| Formula | Symmetry | Case | Method | Result |
|---|---|---|---|---|
| Ni12ZnSb3 | P4/mmm | (114) surface | RPBE | adsorption energy of COOH by RPBE -0.66 eV; adsorption energy of HCOO by RPBE -0.94 eV; adsorption energy of COOH less that of HCOO by RPBE 0.28 eV |
| LaScW2N6 (lanthanum scandium tungsten nitride) | C2/c | nitrogen-site oxygen (O_N) | the study of a defect in HSE06 (with r2SCAN's lattice and size correction) | O's donor level below the conduction-band bottom, by HSE06 0.52 eV; defect's deepest level by HSE06, from the nearer band edge 0.52 eV |
| ordered In0.75Al0.25As | P-43m | - | HSE06+D3 | computed least direct gap 1.23 eV; computed band gap with spin-orbit coupling 1.11 eV; density 5.38 g/cm³; energy above competing phases 9 meV/atom |
| Zr3Sb | P4/mmm | no spin | r2SCAN | computed band gap 0.00 eV |
| Zn2GaSbN4 | Pc | - | r2SCAN+rVV10 | bulk modulus 167 GPa |
| OsTe16S7O56 | Pm | - | HSE06 | computed band gap with spin-orbit coupling 2.14 eV |
| Sr3ZnGaAsO4 | P4/nmm | - | HSE06 | computed band gap 1.06 eV |
| GaGeSe | R-3m | - | r2SCAN+rVV10 | computed band gap 0.64 eV |